Simulation summary

[LDA] SnGe in P6_3mc, +1.6% axial strain along [11-20] at fixed cross-section: energy relative to the unstrained cell = 2.381 meV/atom, uniaxial stress, positive in tension = 1.683 GPa
[r²SCAN] AlNi2As in Pmn2_1, biaxial ε_∥ = +1.6%, (001) plane: density of states within about 0.2 eV of the Fermi level = 0.298 states/eV per atom
[PET-OMat-S (machine-learned potential)] TiNbMo2 in Imm2, +1.6% biaxial strain in the (001) plane: volume = 16.7 Å³ per atom
[PET-MAD-S 1.6 (machine-learned potential)] Nb5ZrN6 in R32, biaxial ε_∥ = +1.5%, (10-10) plane: volume = 11.2 Å³ per atom